Computed values

| crystal | space group | case | method | remark | result |
|---|---|---|---|---|---|
| TaNi4Ga | C2/m | (010) surface, 11.7 Å film | r2SCAN meta-GGA | - | electronic density of states near the Fermi level (within about 0.2 eV) 0.659 states/eV per atom |
| MoGeSi | P4/mmm | - | DFT (PBEsol) | - | electronic density of states near the Fermi level (within about 0.2 eV) 0.144 states/eV per atom; modulus of rigidity (Hill average) 168.6 GPa; Hill Young's modulus EH 394.5 GPa; elastic constant C11 380.8 GPa; elastic constant C12 110.6 GPa; elastic constant C13 94.07 GPa |
| Sr₂Ni₄GeSi | P3̄m1 | (101̄0)-oriented surface, d_slab = 3.5 Å | WC | doubtful | electronic density of states near the Fermi level (within about 0.2 eV) 1.103 states/eV per atom |
| LaCoGeN | P4/nmm | (100)-oriented surface, d_slab = 5.7 Å | DFT (PBEsol) | - | electronic density of states near the Fermi level (within about 0.2 eV) 0.711 states/eV per atom; spin polarisation near the Fermi level -33.41 %; highest spin moment of any atom 0.735 Bohr magnetons |
| Ti₅GeSb₂ | I4/mcm | (101)-oriented surface, d_slab = 6.9 Å | r2SCAN+D3(BJ)-ATM | - | electronic density of states near the Fermi level (within about 0.2 eV) 1.124 states/eV per atom |
| Sc₃AuAl₂ | P4/mmm | - | DFT (PBEsol) | - | electronic density of states near the Fermi level (within about 0.2 eV) 0.745 states/eV per atom; modulus of rigidity (Hill average) 41.55 GPa; Hill Young's modulus EH 108.2 GPa; elastic constant C11 116.9 GPa; elastic constant C12 84.80 GPa; elastic constant C13 75.42 GPa |
| Pr2CuO4 | I4/mmm | (100) surface, 5.9 Å film | DFT (PBEsol) | - | electronic density of states near the Fermi level (within about 0.2 eV) 1.917 states/eV per atom; spin polarisation near the Fermi level 90.99 %; highest spin moment of any atom 1.682 Bohr magnetons |
| BaZn₂Bi₂ | I4/mmm | - | r2SCAN+D3(BJ)-ATM | - | electronic density of states near the Fermi level (within about 0.2 eV) 0.251 states/eV per atom |